First-principles data

tetragonal PdNi3Al4 [P4/mmm]; optB88-vdW; density of states within about 0.2 eV of the Fermi level 0.385 states/eV per atom
tistarite (titanium sesquioxide); PBE (remark: doubtful); density of states within about 0.2 eV of the Fermi level 0.417 states/eV per atom
monoclinic TaMnGe4 [C2/m]; PBEsol; density of states within about 0.2 eV of the Fermi level 0.396 states/eV per atom; spin polarisation near the Fermi level 10.29 %; largest spin moment on one atom 1.353 μB
TaMoTe4, atomically thin sheet; rev-vdW-DF2; density of states within about 0.2 eV of the Fermi level 0.717 states/eV per atom
monoclinic ordered PtGe0.25Si0.75 [Pm], uniaxially strained by +0.5% along [010]; PBE; density of states within about 0.2 eV of the Fermi level 0.244 states/eV per atom; energy relative to the unstrained cell 0.188 meV/atom; uniaxial stress, positive in tension 0.638 GPa
tetragonal GaAl2 [I4/mmm]; MS2; density of states within about 0.2 eV of the Fermi level 0.395 states/eV per atom
1T-palladium ditelluride; LDA; density of states within about 0.2 eV of the Fermi level 0.449 states/eV per atom; mean Fermi velocity 7.232 10⁵ m/s
orthorhombic W3Re [Immm], uniaxially strained by -1.6% along [010]; PBEsol; density of states within about 0.2 eV of the Fermi level 0.630 states/eV per atom; mean Fermi velocity 6.330 10⁵ m/s; energy relative to the unstrained cell 5.170 meV/atom; uniaxial stress, positive in tension -6.509 GPa
TaWS4, atomically thin sheet, +4.5% uniaxial strain along the shortest lattice vector; PW91; density of states within about 0.2 eV of the Fermi level 0.390 states/eV per atom
Pt3PdSiGe3 [Pm]; PBE; density of states within about 0.2 eV of the Fermi level 0.255 states/eV per atom
trigonal ordered Ta0.5Nb0.5N [P3m1]; WC; density of states within about 0.2 eV of the Fermi level 0.248 states/eV per atom; mean Fermi velocity 3.372 10⁵ m/s
TiTaMo4 [Amm2], +2.4% uniaxial strain along [001], other dimensions held; PBE; density of states within about 0.2 eV of the Fermi level 0.678 states/eV per atom; energy relative to the unstrained cell 9.387 meV/atom; uniaxial stress, positive in tension 7.383 GPa
HfNi2 [Fd-3m], on the lattice of HfW2; PBE (remark: doubtful); density of states within about 0.2 eV of the Fermi level 0.746 states/eV per atom
rhombohedral Hf5C2N3 [R-3m], -3% biaxial strain parallel to (0001); LDA; density of states within about 0.2 eV of the Fermi level 0.226 states/eV per atom
ScTe [P63/mmc], +3% uniaxial strain along [11-20]; r²SCAN; density of states within about 0.2 eV of the Fermi level 0.569 states/eV per atom; energy relative to the unstrained cell 4.214 meV/atom; uniaxial stress, positive in tension 1.858 GPa
W3GeSi5 [Fmm2]; r2SCAN+D3(BJ)-ATM (remark: doubtful: the average over energy may be far from the value at the Fermi level itself, and can even change the other way); density of states within about 0.2 eV of the Fermi level 0.073 states/eV per atom